Calculated properties

GeSn<sub>4</sub>S<sub>5</sub> (R-3m, no. 166) | r²SCAN+SOC | volume 23.5 Å³/atom